DFT results

Ti4AuZn3 (Pmma); DFT (r2SCAN); density of states at the Fermi level 0.49 per eV per atom
Cu₃TiSe₄ (P4̄3m); DFT (r2SCAN); density of states at the Fermi level 1.10 per eV per atom
Ni₉Ga₂Ge (P4/mmm); DFT (r2SCAN); density of states at the Fermi level 0.55 per eV per atom
La₂NiAg₂ (C2/m); DFT (r2SCAN); density of states at the Fermi level 0.57 per eV per atom